First-principles data

formula  symmetry  theory  result
Bi2FeO6Ru  R3  MACE-MPA-0 (machine-learned potential)  c44 45.48 GPa
ordered SnSi1.5Ge0.5Sb4  Pm  PET-MAD-S 1.6 (machine-learned potential)  enthalpy of formation 0.26 eV/atom